Calculated properties

LDA gives MgTi2B6 [P6/mmm] a calculated bandgap of 0.00 eV. rSCAN gives Pd2Al [P63/mmc] an electronic density of states near the Fermi level (within about 0.2 eV) of 0.265 states/eV per atom.